First-principles data

At the r2SCAN level, Sr2RhAuIn4 intermetallic in Amm2 shows an optical absorption per unit volume of a small spherical particle in water between 400 and 700 nm of 17 μm²/μm³ and an optical absorption per unit volume of a small spherical particle in water between 700 and 1350 nm of 6.6 μm²/μm³.
According to r2SCAN, NbPd5Zn4 intermetallic in P4/mmm has an optical absorption per unit volume of a small spherical particle in water between 400 and 700 nm of 20 μm²/μm³ and an optical absorption per unit volume of a small spherical particle in water between 700 and 1350 nm of 4.4 μm²/μm³.
According to r2SCAN, BiPdSe in P3m1 has an optical absorption per unit volume of a small spherical particle in water between 400 and 700 nm of 13 μm²/μm³ and an optical absorption per unit volume of a small spherical particle in water between 700 and 1350 nm of 3.7 μm²/μm³.
At the r2SCAN level, YAgAl3 intermetallic in I4mm shows an optical absorption per unit volume of a small spherical particle in water between 400 and 700 nm of 11 μm²/μm³ and an optical absorption per unit volume of a small spherical particle in water between 700 and 1350 nm of 4.2 μm²/μm³.
According to r2SCAN, AgAuTe in F-43m has an optical absorption per unit volume of a small spherical particle in water between 400 and 700 nm of 9.1 μm²/μm³ and an optical absorption per unit volume of a small spherical particle in water between 700 and 1350 nm of 6.7 μm²/μm³.
According to r2SCAN, the magnesium copper silicide MgCu2Si in Cmcm has an optical absorption per unit volume of a small spherical particle in water between 400 and 700 nm of 20 μm²/μm³ and an optical absorption per unit volume of a small spherical particle in water between 700 and 1350 nm of 5.4 μm²/μm³.
At the r2SCAN level, Zr8C2O in C2/m shows an optical absorption per unit volume of a small spherical particle in water between 400 and 700 nm of 16 μm²/μm³ and an optical absorption per unit volume of a small spherical particle in water between 700 and 1350 nm of 5.8 μm²/μm³.
According to r2SCAN, HfCr2 in Fd-3m has an optical absorption per unit volume of a small spherical particle in water between 400 and 700 nm of 12 μm²/μm³ and an optical absorption per unit volume of a small spherical particle in water between 700 and 1350 nm of 3.5 μm²/μm³.
At the r2SCAN level, the calcium rhodium arsenide CaRh4As2 in P42/mnm shows an optical absorption per unit volume of a small spherical particle in water between 400 and 700 nm of 17 μm²/μm³ and an optical absorption per unit volume of a small spherical particle in water between 700 and 1350 nm of 4.0 μm²/μm³.
At the r2SCAN level, YAu2 intermetallic in Cmcm shows an optical absorption per unit volume of a small spherical particle in water between 400 and 700 nm of 31 μm²/μm³ and an optical absorption per unit volume of a small spherical particle in water between 700 and 1350 nm of 3.9 μm²/μm³.
At the r2SCAN level, MgTaMn4 intermetallic in F-43m shows an optical absorption per unit volume of a small spherical particle in water between 400 and 700 nm of 13 μm²/μm³ and an optical absorption per unit volume of a small spherical particle in water between 700 and 1350 nm of 3.3 μm²/μm³.
At the r2SCAN level, BaPt3GeSb in Cmcm shows an optical absorption per unit volume of a small spherical particle in water between 400 and 700 nm of 16 μm²/μm³ and an optical absorption per unit volume of a small spherical particle in water between 700 and 1350 nm of 5.5 μm²/μm³.
At the r2SCAN level, TiCu2Al3 intermetallic in Cmmm shows an optical absorption per unit volume of a small spherical particle in water between 400 and 700 nm of 13 μm²/μm³ and an optical absorption per unit volume of a small spherical particle in water between 700 and 1350 nm of 6.1 μm²/μm³.
According to r2SCAN, MgRhPt2 intermetallic in Cmmm has an optical absorption per unit volume of a small spherical particle in water between 400 and 700 nm of 17 μm²/μm³ and an optical absorption per unit volume of a small spherical particle in water between 700 and 1350 nm of 2.8 μm²/μm³.
According to r2SCAN, SrIn intermetallic in Cmcm has an optical absorption per unit volume of a small spherical particle in water between 400 and 700 nm of 31 μm²/μm³ and an optical absorption per unit volume of a small spherical particle in water between 700 and 1350 nm of 5.9 μm²/μm³.
At the r2SCAN level, NbNiAs2 in Pnma shows an optical absorption per unit volume of a small spherical particle in water between 400 and 700 nm of 12 μm²/μm³ and an optical absorption per unit volume of a small spherical particle in water between 700 and 1350 nm of 4.9 μm²/μm³.
According to r2SCAN, ordered Ba0.2Ca0.8Ag in P4/mmm has an optical absorption per unit volume of a small spherical particle in water between 400 and 700 nm of 38 μm²/μm³ and an optical absorption per unit volume of a small spherical particle in water between 700 and 1350 nm of 9.3 μm²/μm³.
According to r2SCAN, YNi2RhGa4 in R-3m has an optical absorption per unit volume of a small spherical particle in water between 400 and 700 nm of 19 μm²/μm³ and an optical absorption per unit volume of a small spherical particle in water between 700 and 1350 nm of 6.2 μm²/μm³.
According to r2SCAN, the calcium iron palladium nitride Ca2FePdN in P4/mmm has an optical absorption per unit volume of a small spherical particle in water between 400 and 700 nm of 22 μm²/μm³ and an optical absorption per unit volume of a small spherical particle in water between 700 and 1350 nm of 4.4 μm²/μm³.
At the r2SCAN level, SrRuIrSi2 in I-4m2 shows an optical absorption per unit volume of a small spherical particle in water between 400 and 700 nm of 17 μm²/μm³ and an optical absorption per unit volume of a small spherical particle in water between 700 and 1350 nm of 7.8 μm²/μm³.
At the r2SCAN level, TiNiSn (titanium nickel tin) in Pnma shows an optical absorption per unit volume of a small spherical particle in water between 400 and 700 nm of 13 μm²/μm³ and an optical absorption per unit volume of a small spherical particle in water between 700 and 1350 nm of 4.9 μm²/μm³.
At the r2SCAN level, the scandium molybdenum silicide Sc3Mo2Si3 in P63/mcm shows an optical absorption per unit volume of a small spherical particle in water between 400 and 700 nm of 14 μm²/μm³ and an optical absorption per unit volume of a small spherical particle in water between 700 and 1350 nm of 4.0 μm²/μm³.
At the r2SCAN level, La2MgIr2 intermetallic in P4/mbm shows an optical absorption per unit volume of a small spherical particle in water between 400 and 700 nm of 12 μm²/μm³ and an optical absorption per unit volume of a small spherical particle in water between 700 and 1350 nm of 3.7 μm²/μm³.
According to r2SCAN, Sc4RhPd3 intermetallic in P4/mmm has an optical absorption per unit volume of a small spherical particle in water between 400 and 700 nm of 29 μm²/μm³ and an optical absorption per unit volume of a small spherical particle in water between 700 and 1350 nm of 6.9 μm²/μm³.